(331) pyrochlore indium germanate surface, O termination above O and In3GeO4 and, on the other side, 2 O termination above O; DFT-r2SCAN; mean surface energy: 1.54 J/m²; mean tensile surface stress averaged over directions: 3.6 N/m
(100) Ga3InPd4La2 surface in P-4m2, LaPd2Ga2 termination above LaPd2InGa and, on the other side, LaPd2InGa termination above LaPd2Ga2; DFT-r2SCAN; mean surface energy: 1.09 J/m²; mean tensile surface stress averaged over directions: 0.9 N/m
(100) Pd2RuTa surface in P4/mmm, TaPd termination above RuPd and, on the other side, RuPd termination above TaPd; DFT-r2SCAN; mean surface energy: 2.52 J/m²; mean tensile surface stress averaged over directions: 2.4 N/m
Cu6Zn3As4S12 in R3, (11-20) surface, ending in As over S and ZnS and, on the other side, ending in CuS over ZnS; DFT-r2SCAN; mean surface energy: 0.47 J/m²; mean tensile surface stress averaged over directions: -0.2 N/m
(010) Co3W surface in Pmmn, 2 Co termination above WCo and, on the other side, WCo termination above 2 Co; DFT-r2SCAN; mean surface energy: 2.95 J/m²; mean tensile surface stress averaged over directions: 2.0 N/m
(11-1) HgCu2SiTeS3 surface in Cm, a half layer of Hg termination above S; DFT-r2SCAN; mean surface energy: 0.39 J/m²; mean tensile surface stress averaged over directions: 0.0 N/m
(101) pentatitanium trisilicide surface in I4/mcm, Ti termination above Si and, on the other side, Si termination above Ti; DFT-r2SCAN; mean surface energy: 2.31 J/m²; mean tensile surface stress averaged over directions: 0.9 N/m
Ca3NiMnO6 in R-3c, (02-21) surface, ending in O over CaNiO (out of CaNiO2) and O and, on the other side, ending in O (out of CaNiO2) over O and Ca; r2SCAN+U; mean surface energy: 1.54 J/m²; filled surface states above valence top: 0.78 eV; empty surface states below conduction bottom: 0.46 eV; mean tensile surface stress averaged over directions: 0.5 N/m
(011) CuPdLa2 surface in Amm2, a half layer of La termination above La and Pd and, on the other side, a half layer of La termination above Cu; DFT-r2SCAN; mean surface energy: 1.05 J/m²; mean tensile surface stress averaged over directions: 1.1 N/m
YbNi2B2C in I4/mmm, (001) surface, ending in B over 2 Ni and, on the other side, ending in YbC over B; DFT-r2SCAN; mean surface energy: 2.24 J/m²; mean tensile surface stress averaged over directions: 0.2 N/m
(001) L10 IrNb surface, Ir termination above Nb and, on the other side, Nb termination above Ir; DFT-r2SCAN; mean surface energy: 3.20 J/m²; mean tensile surface stress averaged over directions: 2.6 N/m
(111) L21 InAg2La surface, La termination above Ag and, on the other side, Ag termination above In; DFT-r2SCAN; mean surface energy: 0.97 J/m²; mean tensile surface stress averaged over directions: 2.2 N/m
(101) SnZn2GeN4 surface in I-4, a half layer of Zn termination above N and Sn and, on the other side, a half layer of Zn termination above N and Zn; DFT-r2SCAN; mean surface energy: 2.25 J/m²; mean tensile surface stress averaged over directions: 0.0 N/m
(0001) IrRu2Ba3O9 surface in R-3m, 3 O termination above Ba and, on the other side, Ru termination above BaO3; DFT-r2SCAN; mean surface energy: 1.28 J/m²; mean tensile surface stress averaged over directions: -1.5 N/m
(01-11) strontium zinc niobate surface in P-3m1, Sr2O2 (out of Sr3O3) termination above ZnNb2O6 and, on the other side, SrO (out of Sr3O3) termination above ZnNb2O6; DFT-r2SCAN; mean surface energy: 1.06 J/m²; mean tensile surface stress averaged over directions: 1.1 N/m
(100) half-Heusler IrMnSb surface, Ir termination above MnSb and, on the other side, MnSb termination above Ir; DFT-r2SCAN; mean surface energy: 1.62 J/m²; mean tensile surface stress averaged over directions: 1.2 N/m
(11-1) Be2Ge2AsP3 surface in C2, BeP termination above GeP and, on the other side, P termination above BeGe; DFT-r2SCAN; mean surface energy: 1.07 J/m²; empty surface states below conduction bottom: 0.52 eV; mean tensile surface stress averaged over directions: 0.6 N/m
Cd2Sn2SbAs3 in C2, (001) surface, ending in Sb over Cd and, on the other side, ending in Cd over As; r2SCAN+rVV10; mean surface energy: 0.70 J/m²; mean tensile surface stress averaged over directions: 1.3 N/m
(110) SnNi2Tb2 surface in P4/mbm, Tb termination above 2 Sn and, on the other side, Ni termination above Tb2Ni2; DFT-r2SCAN; mean surface energy: 1.33 J/m²; mean tensile surface stress averaged over directions: 0.8 N/m
(110) GaInCu2Te4 surface in I-4, Te termination above CuGa and, on the other side, CuInTe2 termination above Te; r2SCAN+rVV10; mean surface energy: 0.48 J/m²; mean tensile surface stress averaged over directions: 0.3 N/m
chalcopyrite CdSnAs2 in I-42d, (101) surface, ending in As over Cd, As and Sn and, on the other side, ending in Cd over As and Sn; r2SCAN+rVV10; mean surface energy: 0.82 J/m²; mean tensile surface stress averaged over directions: 1.3 N/m
NiNb3S6 in P6322, (0001) surface, ending in Ni over 3 S and, on the other side, ending in 3 S over 3 Nb; DFT-r2SCAN; mean surface energy: 0.59 J/m²; mean tensile surface stress averaged over directions: -0.2 N/m
(101) Pd9Mn7 surface in I4/mmm, Mn2Pd2 termination above 2 Pd and, on the other side, 2 Pd termination above 2 Mn; DFT-r2SCAN; mean surface energy: 1.82 J/m²; mean tensile surface stress averaged over directions: 1.0 N/m
Ag7PS6 in P213, (111) surface, ending in S (out of Ag3S) over 3 Ag and Ag and, on the other side, ending in 3 S over 6 Ag, 3 Ag, 3 Ag (out of Ag3S) and 4 S; DFT-r2SCAN; mean surface energy: 0.32 J/m²; mean tensile surface stress averaged over directions: 0.0 N/m
(001) Ga3Co surface in P42/mnm, Ga termination above Ga and, on the other side, CoGa termination above Ga; DFT-r2SCAN; mean surface energy: 1.35 J/m²; mean tensile surface stress averaged over directions: 0.5 N/m
(101) ZrTbSb surface in I4/mmm, a half layer of Tb termination above Zr and, on the other side, a half layer of Tb termination above Sb; r2SCAN+rVV10; mean surface energy: 1.69 J/m²; mean tensile surface stress averaged over directions: 1.4 N/m
(101) Ga2GeTe surface in I-42d, a half layer of Te termination above Ga; r2SCAN+rVV10; mean surface energy: 0.87 J/m²; mean tensile surface stress averaged over directions: 0.9 N/m
(110) GaInCu2Se4 surface in I-4, CuInSe2 termination above Se and, on the other side, Se termination above CuGa; DFT-r2SCAN; mean surface energy: 0.42 J/m²; mean tensile surface stress averaged over directions: 0.4 N/m
(311) Mo4AlS8 surface in F-43m, Mo (out of AlMo) termination above 2 S and Mo and, on the other side, S termination above S, Al (out of AlMo) and 2 Mo; DFT-r2SCAN; mean surface energy: 0.75 J/m²; mean tensile surface stress averaged over directions: 0.4 N/m
(0001) GaAg2PdY4 surface in R-3m, Ag termination above Y and, on the other side, Y termination above Pd; DFT-r2SCAN; mean surface energy: 1.22 J/m²; mean tensile surface stress averaged over directions: 1.5 N/m
(001) ThCr2Si2-type Co2ScSi2 surface, Sc termination above Si and, on the other side, Si termination above 2 Co; DFT-r2SCAN; mean surface energy: 1.87 J/m²; mean tensile surface stress averaged over directions: -0.4 N/m
(100) VO3 surface in C2/m, VO2 termination above O and, on the other side, O termination above O; r2SCAN+rVV10; mean surface energy: 0.27 J/m²; mean tensile surface stress averaged over directions: 0.6 N/m